DFT results

EuIn2Se2S2 (Cccm) | r2SCAN+rVV10 | net spin moment: 0.00 Bohr magnetons per atom
Na2Y2ZrSe6 (C2/m) | r2SCAN+rVV10 | formation energy per atom: -1.85 eV per atom